DFT results

| compound | case | functional | remark | average mass-only phonon-defect scattering rate at 2 THz [ns⁻¹] | average mass-only phonon-defect scattering rate at 3 THz [ns⁻¹] | average mass-only phonon-defect scattering rate at 4 THz [ns⁻¹] | average mass-only phonon-defect scattering rate at 6 THz [ns⁻¹] | average mass-only phonon-defect scattering rate at 8 THz [ns⁻¹] | average mass-only phonon-defect scattering rate at 12 THz [ns⁻¹] |
|---|---|---|---|---|---|---|---|---|---|
| 3C-SiC | Cd(C) center, defect charge +1, spin moment 3 μ_B, concentration 1·10²⁰ cm⁻³, neglecting scattering by free electrons and holes | r²SCAN + T-matrix and Boltzmann transport | this method missed its lab check on dopants that give free carriers; leaves out scattering by the defect's spin or reorientation | 1.1 | 8.6 | 62 | 330 | 86 | 72 |